DFT results

r²SCAN+rVV10//rev-vdW-DF2 run on CH₃(ads) → CH₂(ads) + H(ads) on the Cu(111) surface (remark: the same calculation in rev-vdW-DF2 missed its lab check) finished: E_TS − E_IS, with the adsorbed reactant as initial state = 1.39 eV
RPBE//rev-vdW-DF2 run on Al(CH₂CHCH₂)(C₂H₅)* → Al(C₂H₅)* + CH₂CHCH₂* on Al/Rh-terminated RhAl(110) (remark: a bond is so stretched that an adsorbate may be little more than its pieces) finished: E_TS − E_IS, with the adsorbed reactant as initial state = 0.25 eV
optB88-vdW//rev-vdW-DF2 run on CHCHC* → C₂H₂* + C* step on the Al-terminated (001) facet of θ-CuAl₂ (remark: the same calculation in rev-vdW-DF2 missed its lab check) finished: E_TS − E_IS, with the adsorbed reactant as initial state = 1.17 eV
r²SCAN+rVV10//rev-vdW-DF2 run on dissociation of adsorbed PtCl(CO) into adsorbed Pt(CO) and an adsorbed Cl atom on Si-terminated PtSi(011) (axes b < a < c) (remark: the same calculation in rev-vdW-DF2 missed its lab check) finished: E_TS − E_IS, with the adsorbed reactant as initial state = 0.10 eV
optB88-vdW//rev-vdW-DF2 run on loss of one O atom from adsorbed MoO₂Cl₂ to the Mo(110) surface, leaving MoOCl₂* and O*, at a NH precoverage of 10.7 per nm², 1.12 nm² cell (remark: the same calculation in rev-vdW-DF2 missed its lab check on clean surfaces' barriers; the layer rearranges into a higher form than its reference, and a lower one may exist) finished: E_TS − E_IS, with the adsorbed reactant as initial state = 0.94 eV, transition-state energy relative to the gas-phase reactant = -1.79 eV, change in transition-state energy from the clean surface, with both energies relative to the gas = 2.93 eV
RPBE//rev-vdW-DF2 run on reaction chain-C6* → CCCCC* + C* on Al-terminated γ-TiAl(110), chain-C6: a chain of bare carbon atoms (remark: the surface itself rearranges; a much lower path may exist) finished: E_TS − E_IS, with the adsorbed reactant as initial state = 1.46 eV
optB88-vdW//rev-vdW-DF2 run on reaction Ti(N(CH3)2)(NH)* → Ti(N(CH3)2)N* + H* on N/Ti-terminated TiN(100) (remark: the same calculation in rev-vdW-DF2 missed its lab check; the barrier may be too low, as DFT didn't follow the whole path) finished: E_TS − E_IS, with the adsorbed reactant as initial state = 1.02 eV
rev-vdW-DF2 run on CHCHO(ads) → C₂H₂(ads) + O(ads) on the Ni(111) surface (remark: this method missed its lab check) finished: E_TS − E_IS, with the adsorbed reactant as initial state = 0.95 eV
RPBE//rev-vdW-DF2 run on CH₃CH₂CHC(ads) → CH₃CHCHC(ads) + H(ads) on the W(110) surface finished: E_TS − E_IS, with the adsorbed reactant as initial state = 0.40 eV
optB88-vdW//rev-vdW-DF2 run on CH₂C(O)CHC(CH₂)O(ads) → CH₂C(O)CHC(CH)O(ads) + H(ads) on the Ru(10-11) surface (remark: the same calculation in rev-vdW-DF2 missed its lab check) finished: E_TS − E_IS, with the adsorbed reactant as initial state = 0.98 eV
optB88-vdW//rev-vdW-DF2 run on loss of the cyclic CH₂CH₂CHCHCH₂CHCHCH ligand from adsorbed Rh(cyclo-CH₂CH₂CHCHCH₂CHCHCH) to the Rh(111) surface, leaving Rh* (remark: the same calculation in rev-vdW-DF2 missed its lab check; a much lower path may exist; DFT didn't follow the whole path) finished: E_TS − E_IS, with the adsorbed reactant as initial state = 1.21 eV
rev-vdW-DF2 run on reaction C2H4* → 2 CH2* on Sc/Si-terminated ScSi(010) (axes c < a < b) (remark: this method missed its lab check; the program warned about an electronic state) finished: E_TS − E_IS, with the adsorbed reactant as initial state = 1.90 eV, transition-state energy relative to the gas-phase reactant = 0.99 eV
rev-vdW-DF2 run on reaction SiC* → C* + Si* on Co/Si-terminated CoSi(100) (remark: this method missed its lab check) finished: E_TS − E_IS, with the adsorbed reactant as initial state = 0.95 eV
optB88-vdW//rev-vdW-DF2 run on elementary step NH₃* → NH₂* + H* at the Al/Co-terminated (110) surface of CoAl (remark: the same calculation in rev-vdW-DF2 missed its lab check) finished: E_TS − E_IS, with the adsorbed reactant as initial state = 0.94 eV, transition-state energy relative to the gas-phase reactant = 0.03 eV
optB88-vdW//rev-vdW-DF2 run on reaction CH4* → CH3* + H* on Al/Ni-terminated NiAl(110) precovered with 8.5 CH3 per nm², 0.94 nm² cell (remark: the same calculation in rev-vdW-DF2 missed its lab check on clean surfaces' barriers; the barrier may be too high, as the path starts above the reactants' lowest state) finished: E_TS − E_IS, with the adsorbed reactant as initial state = 2.43 eV, activation barrier for the back reaction starting from separately adsorbed products = 0.82 eV, transition-state energy relative to the gas-phase reactant = 2.25 eV, change in transition-state energy from the clean surface, with both energies relative to the gas = 0.93 eV
rev-vdW-DF2 run on the reaction cyclo[C(CCH3)CCCHCH]* → cyclo[C(CCH2)CCCHCH]* + H* on Ni/Si-terminated NiSi(111) (remark: this method missed its lab check) finished: E_TS − E_IS, with the adsorbed reactant as initial state = 0.90 eV
r²SCAN+rVV10//rev-vdW-DF2 run on dissociation of adsorbed CHNH into adsorbed HCN and adsorbed H on the Ru/Si-terminated (110) surface of CsCl-type RuSi (remark: the same calculation in rev-vdW-DF2 missed its lab check) finished: E_TS − E_IS, with the adsorbed reactant as initial state = 1.41 eV
rev-vdW-DF2 run on reaction CH₄* → CH₃* + H* on Ir(111) precovered with 7.8 CH₃ per nm², 1.03 nm² cell (remark: this method missed its lab check on clean surfaces' barriers; the barrier may be too high, as the path starts above the reactants' lowest state) finished: E_TS − E_IS, with the adsorbed reactant as initial state = 1.79 eV, activation barrier for the back reaction starting from separately adsorbed products = 0.68 eV, transition-state energy relative to the gas-phase reactant = 1.67 eV, change in transition-state energy from the clean surface, with both energies relative to the gas = 1.23 eV
RPBE//rev-vdW-DF2 run on the reaction HCl* → Cl* + H* on Co/Si-terminated CoSi2(110) finished: E_TS − E_IS, with the adsorbed reactant as initial state = 0.09 eV, transition-state energy relative to the gas-phase reactant = 0.17 eV
r²SCAN+rVV10//rev-vdW-DF2 run on elementary step SiCl₂F₂* → SiClF₂* + Cl* over the silicon-terminated (021) facet of C49-phase TiSi₂ (axis convention a < c < b) (remark: the same calculation in rev-vdW-DF2 missed its lab check; the saddle is mainly another motion than the bond's breaking) finished: E_TS − E_IS, with the adsorbed reactant as initial state = 0.55 eV, transition-state energy relative to the gas-phase reactant = 0.24 eV
rev-vdW-DF2 run on elementary step HCO* + * → CH* + O* on NiSi₂(111) with Si termination (remark: this method missed its lab check) finished: E_TS − E_IS, with the adsorbed reactant as initial state = 1.29 eV
RPBE//rev-vdW-DF2 run on reaction Al(N(CH3)2)2(CH3)* → Al(N(CH3)2)(CH3)* + N(CH3)2* on Al-terminated Al3Ta(110) finished: E_TS − E_IS, with the adsorbed reactant as initial state = 0.87 eV, transition-state energy relative to the gas-phase reactant = -0.46 eV
r²SCAN+rVV10//rev-vdW-DF2 run on conversion of surface-bound SiCl₂OC(CH₃)(CHC(CH₃)(O)) to surface-bound SiClOC(CH₃)(CHC(CH₃)(O)) plus one Cl adatom on the silicon-terminated (011) face of IrSi (b the shortest axis, c the longest) (remark: the same calculation in rev-vdW-DF2 missed its lab check) finished: E_TS − E_IS, with the adsorbed reactant as initial state = 0.17 eV
optB88-vdW//rev-vdW-DF2 run on the reaction SiBrCl* → SiCl* + Br* on Si-terminated tetragonal WSi2(112) (remark: the same calculation in rev-vdW-DF2 missed its lab check) finished: E_TS − E_IS, with the adsorbed reactant as initial state = 0.19 eV